Simulation summary

Q: What does revPBE+D3 give for a (001) slab of α-cristobalite germanium(IV) oxide (9.1 Å thick film)?
A: The valence band maximum below the vacuum level is 7.9 eV.